Calculated properties

When adsorbed WCl₅ on fluorinated bixbyite-phase In₂O₃(111) with a bridging F density of 3.4 nm⁻² (coverage 0.56 × 10¹⁴ cm⁻², molecular state) is calculated with r2SCAN+rVV10 (remark: partly dissociated, with a bond stretched by over 18%; the gap nearly closes, so it's sensitive to the cell and method; a bond of the surface opens), the deformation energy of the substrate is 4.68 eV, the adsorbate strain energy (distortion/interaction analysis) is 2.68 eV, the interaction energy (E_int) of the distorted fragments, adsorbate and surface is -10.55 eV, the non-local van der Waals contribution to the adsorption energy is -0.52 eV, the zero-point vibrational energy difference upon adsorption is 0.03 eV and the top harmonic vibrational wavenumber of the adsorbate is 396 cm⁻¹.

When Me3SiH on bare Pd(111) (coverage 0.95 × 10¹⁴ cm⁻², molecular state) is calculated with r2SCAN+rVV10 (remark: at best metastable, as a reacted form is lower in r2SCAN+rVV10), the deformation energy of the substrate is 0.00 eV, the adsorbate strain energy (distortion/interaction analysis) is 0.02 eV, the interaction energy (E_int) of the distorted fragments, adsorbate and surface is -0.74 eV and the non-local van der Waals contribution to the adsorption energy is -0.41 eV.

We ran r2SCAN+rVV10 on ZrCp(NMe2)3 adsorbed on aminated monoclinic HfO2(001), with 3.8 bridging NH2 and 3.8 bridging OH per nm² (coverage 0.95 × 10¹⁴ cm⁻², molecular state) (remark: the surface is metastable, as it has a lower form) and found that its deformation energy of the substrate is 0.01 eV, its adsorbate strain energy (distortion/interaction analysis) is 0.02 eV, its interaction energy (E_int) of the distorted fragments, adsorbate and surface is -1.06 eV and its non-local van der Waals contribution to the adsorption energy is -0.76 eV.

When CH₄ adsorbed on bare tetragonal SrTiO₃(001) with TiO₂ termination (coverage 0.83 × 10¹⁴ cm⁻², molecular state) is calculated with r2SCAN+rVV10 (remark: the real surface's reconstruction is left out), the deformation energy of the substrate is 0.01 eV, the adsorbate strain energy (distortion/interaction analysis) is 0.01 eV, the interaction energy (E_int) of the distorted fragments, adsorbate and surface is -0.28 eV, the non-local van der Waals contribution to the adsorption energy is -0.12 eV, the zero-point vibrational energy difference upon adsorption is 0.04 eV and the top harmonic vibrational wavenumber of the adsorbate is 3161 cm⁻¹.

When CoCp(CO)2 adsorbed on bare β-Ga2O3(010) (coverage 0.73 × 10¹⁴ cm⁻², molecular state) is calculated with r2SCAN+rVV10 (remark: the surface is metastable, as it has a lower form; a bond of the surface opens), the deformation energy of the substrate is 4.62 eV, the adsorbate strain energy (distortion/interaction analysis) is 2.49 eV, the interaction energy (E_int) of the distorted fragments, adsorbate and surface is -9.79 eV and the non-local van der Waals contribution to the adsorption energy is -0.56 eV.

We ran r2SCAN+rVV10 on MeOH adsorbed on Si(111), with one OH on each top Si atom (coverage 0.87 × 10¹⁴ cm⁻², molecular state) (remark: an idealized termination) and found that its deformation energy of the substrate is 0.27 eV, its adsorbate strain energy (distortion/interaction analysis) is 0.02 eV, its interaction energy (E_int) of the distorted fragments, adsorbate and surface is -1.09 eV, its non-local van der Waals contribution to the adsorption energy is -0.13 eV, its zero-point vibrational energy difference upon adsorption is 0.06 eV and its top harmonic vibrational wavenumber of the adsorbate is 3261 cm⁻¹.

When ruthenocene (RuCp2) on the adsorbate-free Ru(0001) surface (coverage 0.99 × 10¹⁴ cm⁻², molecular state) is calculated with r2SCAN+rVV10 (remark: partly dissociated, with a bond stretched by over 18%), the deformation energy of the substrate is 0.31 eV.

When ZrCl₄ on the bare dimer-reconstructed (100) surface of diamond, (2×1) with symmetric dimers (coverage 0.99 × 10¹⁴ cm⁻², molecular state) is calculated with r2SCAN+rVV10 (remark: partly dissociated, with a bond stretched by over 18%), the deformation energy of the substrate is 1.97 eV, the adsorbate strain energy (distortion/interaction analysis) is 3.79 eV, the interaction energy (E_int) of the distorted fragments, adsorbate and surface is -7.41 eV, the non-local van der Waals contribution to the adsorption energy is -0.70 eV, the zero-point vibrational energy difference upon adsorption is 0.05 eV and the top harmonic vibrational wavenumber of the adsorbate is 372 cm⁻¹.

We ran r2SCAN+rVV10 on acetylacetone (enol) adsorbed on bare NiO(100) (coverage 0.73 per nm², intact) (remark: no Hubbard U) and found that its deformation energy of the substrate is 0.08 eV, its adsorbate strain energy (distortion/interaction analysis) is 0.04 eV, its interaction energy (E_int) of the distorted fragments, adsorbate and surface is -1.39 eV and its non-local van der Waals contribution to the adsorption energy is -0.51 eV.

We ran r2SCAN+rVV10 on CoCp2 adsorbed on bare GaAs(110) (coverage 0.74 × 10¹⁴ cm⁻², molecular state) and found that its deformation energy of the substrate is 0.22 eV, its adsorbate strain energy (distortion/interaction analysis) is 0.21 eV, its interaction energy (E_int) of the distorted fragments, adsorbate and surface is -1.46 eV and its non-local van der Waals contribution to the adsorption energy is -0.44 eV.

When OH on the clean (001) surface of tetragonal β-Mo₂N-type W₂N (coverage 0.68 × 10¹⁴ cm⁻², molecular state) is calculated with r2SCAN+rVV10 (remark: the clean slab may have lower forms; the surface is metastable, as it has a lower form; a bond of the surface opens), the deformation energy of the substrate is 0.31 eV, the adsorbate strain energy (distortion/interaction analysis) is 0.00 eV, the interaction energy (E_int) of the distorted fragments, adsorbate and surface is -4.61 eV, the non-local van der Waals contribution to the adsorption energy is -0.13 eV, the zero-point vibrational energy difference upon adsorption is 0.14 eV and the top harmonic vibrational wavenumber of the adsorbate is 3729 cm⁻¹.

When CCTBA adsorbed on bare Ta(110) (coverage 0.81 × 10¹⁴ cm⁻², molecular state) is calculated with r2SCAN+rVV10 (remark: partly dissociated, with a bond stretched by over 18%; at best metastable, as a reacted form is lower in r2SCAN+rVV10), the deformation energy of the substrate is 1.08 eV, the adsorbate strain energy (distortion/interaction analysis) is 14.09 eV, the interaction energy (E_int) of the distorted fragments, adsorbate and surface is -27.39 eV and the non-local van der Waals contribution to the adsorption energy is -1.59 eV.